[B2GP-PLYP-D3(BJ)//ωB97X-D3(BJ)] gaseous W(OH), name: hydroxotungsten (remark: not checked against measurements; a ground state's spin is unsure): IP_vert = 7.40 eV, adiabatic ionization energy (AIE) = 7.35 eV, EA_vert = 0.66 eV, adiabatic EA = 0.79 eV